First-principles data

Crystal, System, Theory, Remark, Result
bare Ru(0001), "reaction [C4H7O]* + Hf(MeCp)2Me(OMe) → Me* + [C4H7O]Hf(MeCp)2(OMe)* (Hf(MeCp)2Me(OMe) = methoxo(methyl)bis(methylcyclopentadienyl)hafnium) at a full inhibitor layer of butanal (bound by butanal → C4H7O* + ½ H2; 3.8 per nm²), 1.57 nm² cell, gas at 10 Pa", transition-state theory on r2SCAN+rVV10, "not checked against measurements; a product has no bond to the surface, and might desorb; an unconfirmed saddle; the product can fall back, so it assumes a further step that takes 1 s; with estimated vibrations", "log10 of the net rate per site in s⁻¹, ignoring competing reactions (150 °C) -11.6; log10 of the net rate per site in s⁻¹, ignoring competing reactions (250 °C) -10.2; log10 of the net rate per site in s⁻¹, ignoring competing reactions (350 °C) -10.1"
pristine (100) surface of TiN, "reaction acetone → C3H6O* (in which its C bonds to the surface's N), 1.16 nm² surface unit cell, gas-phase pressure of 10 Pa", transition-state theory on rev-vdW-DF2//r2SCAN+rVV10, "this method missed its lab check on sticking probabilities; the product can fall back, so it assumes a further step that takes 1 s; with estimated vibrations", "log10 of the net rate per site in s⁻¹, ignoring competing reactions (150 °C) -5.9; log10 of the net rate per site in s⁻¹, ignoring competing reactions (250 °C) -7.5; log10 of the net rate per site in s⁻¹, ignoring competing reactions (350 °C) -8.5; log10 of the net rate per site in s⁻¹, ignoring competing reactions (450 °C) -9.2"
amorphous Si₃N₄ with surface densities of 4.3 NH₂ and 4.3 NH per nm², "reaction [C2F3O2]* + HfCp(NMe2)3 → NMe2* + [C2F3O2]Hf(C5H5)(NMe2)2 (HfCp(NMe2)3 = (cyclopentadienyl)tris(dimethylamido)hafnium) at a full inhibitor layer of CF3COOH (bound by CF3COOH + NH2* → C2O2F3* + NH3; 3.4 per nm²), 1.16 nm² surface unit cell, gas-phase pressure of 10 Pa", transition-state theory on HSE06-D3(BJ)//r2SCAN+rVV10, not checked against measurements; a higher saddle may lie on the way; its edge-sharing tetrahedra may be unusually reactive; one patch of a glass that a learned potential made; the slab has a lower form; with estimated vibrations, "log10 of the net rate per site in s⁻¹, ignoring competing reactions (150 °C) -36.0; log10 of the net rate per site in s⁻¹, ignoring competing reactions (250 °C) -29.9; log10 of the net rate per site in s⁻¹, ignoring competing reactions (350 °C) -25.8"
amorphous Al₂O₃ surface bearing 7.2 OH groups per nm², "reaction Mo(CO)6 → Mo(CO)5* + CO at a full inhibitor layer of ethanol (bound by EtOH + OH* → C2H5O* + H2O; 5.4 per nm²), less one molecule per cell,, 1.11 nm² surface unit cell, gas-phase pressure of 10 Pa", transition-state theory on HSE06-D3(BJ)//r2SCAN+rVV10, not checked against measurements; an unconfirmed saddle; one patch of a glass that a learned potential made; the separated products may be too high; the slab has a lower form; with estimated vibrations, "log10 of the net rate per site in s⁻¹, ignoring competing reactions (150 °C) -32.8; log10 of the net rate per site in s⁻¹, ignoring competing reactions (250 °C) -26.6; log10 of the net rate per site in s⁻¹, ignoring competing reactions (350 °C) -22.3"
amorphous SiO₂ surface bearing 4.1 OH groups per nm², "reaction O-H* + MoOF4 → O-MoOF3* + HF at a full inhibitor layer of (dimethylamino)trimethylsilane (bound by SiMe3(NMe2) + H* → SiC3H9* + C2H7N; 2.8 per nm²), 1.45 nm² surface unit cell, gas-phase pressure of 10 Pa", transition-state theory on rev-vdW-DF2//r2SCAN+rVV10, not checked against measurements; an unconfirmed saddle; one patch of a glass that a learned potential made; the slab has a lower form; with estimated vibrations, "log10 of the net rate per site in s⁻¹, ignoring competing reactions (250 °C) -12.6; log10 of the net rate per site in s⁻¹, ignoring competing reactions (400 °C) -10.1; log10 of the net rate per site in s⁻¹, ignoring competing reactions (550 °C) -8.4"
amorphous HfO₂ surface bearing 6.7 OH groups per nm², "reaction [C6H6N]* + Hf(MeCp)2Me2 → Me* + [C6H6N]Hf(MeCp)2Me (Hf(MeCp)2Me2 = dimethylbis(methylcyclopentadienyl)hafnium) at a full inhibitor layer of aniline (bound by aniline + OH* → C6H6N* + H2O; 4.2 per nm²), 1.19 nm² surface unit cell, gas-phase pressure of 10 Pa", transition-state theory on r2SCAN+rVV10, "not checked against measurements; a higher saddle may lie on the way; crowded by its periodic images; from a constrained structure, not a true saddle; one patch of a glass that a learned potential made; with estimated vibrations", "log10 of the net rate per site in s⁻¹, ignoring competing reactions (150 °C) -22.9; log10 of the net rate per site in s⁻¹, ignoring competing reactions (250 °C) -19.1; log10 of the net rate per site in s⁻¹, ignoring competing reactions (350 °C) -16.6"
clean (110) surface of molybdenum, "reaction SiH3(NiPr2) → SiH2(NiPr2)* + H* (SiH3(NiPr2) = (diisopropylamino)silane) at a full inhibitor layer of butanethiol (bound by BuSH → C4H9S* + ½ H2; 5.9 per nm²), 1.54 nm² surface unit cell, gas-phase pressure of 10 Pa", transition-state theory on r2SCAN+rVV10, "not checked against measurements; from a constrained structure, not a true saddle; the final products' energy is unknown; the inhibitors move aside, over an unknown barrier; the top may be a constrained point on the way into the layer; with estimated vibrations", "log10 of the net rate per site in s⁻¹, ignoring competing reactions (150 °C) -39.7; log10 of the net rate per site in s⁻¹, ignoring competing reactions (250 °C) -32.4; log10 of the net rate per site in s⁻¹, ignoring competing reactions (350 °C) -27.4"
clean (110) surface of tungsten, "reaction Mo(CO)6 → Mo(CO)5* + CO* at a full inhibitor layer of hexanethiol (bound by HexSH → C6H13S* + ½ H2; 6.1 per nm²), less one molecule per cell,, 1.48 nm² surface unit cell, gas-phase pressure of 10 Pa", transition-state theory on optB88-vdW//r2SCAN+rVV10, "not checked against measurements; a lower path may exist; from a constrained structure, not a true saddle; the reference layer relaxed to a lower form; the top may be a constrained point on the way into the layer; with estimated vibrations", "log10 of the net rate per site in s⁻¹, ignoring competing reactions (150 °C) -35.4; log10 of the net rate per site in s⁻¹, ignoring competing reactions (250 °C) -29.0; log10 of the net rate per site in s⁻¹, ignoring competing reactions (350 °C) -24.7"
clean (111) surface of copper, "reaction AlMe2(OiPr) → AlMe(OiPr)* + Me* (AlMe2(OiPr) = isopropoxodimethylaluminium) at a full inhibitor layer of butanethiol (bound by BuSH → C4H9S* + ½ H2; 6.1 per nm²), 1.48 nm² surface unit cell, gas-phase pressure of 10 Pa", transition-state theory on rev-vdW-DF2//r2SCAN+rVV10, "not checked against measurements; from a constrained structure, not a true saddle; the final products' energy is unknown; the inhibitors move aside, over an unknown barrier; with estimated vibrations", "log10 of the net rate per site in s⁻¹, ignoring competing reactions (150 °C) -55.5; log10 of the net rate per site in s⁻¹, ignoring competing reactions (250 °C) -45.2; log10 of the net rate per site in s⁻¹, ignoring competing reactions (350 °C) -38.2"